DFT results

1. Sr3AgAu2 (Cmmm): DFT-r2SCAN states at the Fermi level 0.73 per eV per atom